At the r2SCAN level, a (010) slab of TaRuSi (space group P21/m) (7.4 Å film) shows an average nearest-neighbor distance ⟨d_NN⟩ of 2.437 Å, a film thickness measured between the outermost atomic centers of 6.150 Å and a smallest interatomic separation of 2.303 Å. At the r2SCAN level, a (100) slab of Ga4NAs2Sb (space group I-42m) (11.0 Å film) shows an average nearest-neighbor distance ⟨d_NN⟩ of 2.206 Å, a film thickness measured between the outermost atomic centers of 9.107 Å and a smallest interatomic separation of 1.981 Å. At the r2SCAN level, a (110) slab of Mn4CoAl5 (space group P4/mmm) (7.8 Å film) shows an average nearest-neighbor distance ⟨d_NN⟩ of 2.570 Å, a film thickness measured between the outermost atomic centers of 6.048 Å and a smallest interatomic separation of 2.402 Å. According to r2SCAN, a (10-10) slab of AgCuNiSn (space group R-3m) (3.8 Å film) has an average nearest-neighbor distance ⟨d_NN⟩ of 2.520 Å, a film thickness measured between the outermost atomic centers of 4.529 Å and a smallest interatomic separation of 2.474 Å. According to r2SCAN, a (100) slab of YAu2Ga2 (space group P4/nmm) (4.3 Å film) has an average nearest-neighbor distance ⟨d_NN⟩ of 2.595 Å, a film thickness measured between the outermost atomic centers of 3.267 Å and a smallest interatomic separation of 2.497 Å. According to HSE06, a (010) slab of K2ZrF6 (space group C2/c) (11.4 Å film) has an average nearest-neighbor distance ⟨d_NN⟩ of 2.212 Å, a film thickness measured between the outermost atomic centers of 9.867 Å and a smallest interatomic separation of 2.043 Å. According to r2SCAN, a (10-10) slab of LaIr2PdAl4 (space group R-3m) (6.1 Å film) has an average nearest-neighbor distance ⟨d_NN⟩ of 2.515 Å, a film thickness measured between the outermost atomic centers of 7.322 Å and a smallest interatomic separation of 2.400 Å. According to r2SCAN, a (001) slab of Y2C (space group Fd-3m) (10.2 Å film) has an average nearest-neighbor distance ⟨d_NN⟩ of 2.424 Å, a film thickness measured between the outermost atomic centers of 7.819 Å and a smallest interatomic separation of 2.377 Å.